r2SCAN meta-GGA predicts that Sr2Ag3Zn4In (space group P-4m2) has a DOS at the Fermi level of 0.52 per eV per atom.

r2SCAN+U predicts that MgCrV(PO4)2(OH)2 (space group #2) has a spacing between the uppermost valence band and the next one of like spin of 0.17 eV.

r2SCAN+rVV10 predicts that Ce4B4I5 (space group #12) has an E above hull of 0.0 meV per atom, a cohesive energy of 5.04 eV per atom, a ρ of 5.18 g/cc and a formation enthalpy with spin-orbit coupling of -1.193 eV per atom.

r2SCAN+rVV10 predicts that K2UNp2S6 (space group #12) has an electron DOS effective mass of 3.5 m0, a 300 K effective density of conduction-band states N_C of 1.6e+20 per cm³, a CB1–CB2 separation within the CBM spin channel of 0.16 eV, an energy of the opposite-spin conduction band minimum above the CBM of 0.81 eV, a hole mass of 7.6 m0 and a hole density-of-states effective mass of 8.4 m0.